A surface Ti atom (bonded to 5 N, and to O of the adsorbate; 0.1 Å below the adsorbate-free surface's top heavy atom; one of 4 alike) beside the adsorbed product of the step CCTBA → CO* + C11H10Co2O5* (CCTBA dissociates at its Co-C bond) on clean TiN(100) surface (surface concentration Γ = 0.86 nm⁻²) was studied in r²SCAN+rVV10 (remark: the product may have lower forms), where its d_min(Ti–N) equals 2.08 Å, its largest bonded Ti–N distance equals 2.14 Å and its Ti–O bond length to the adsorbate equals 2.08 Å.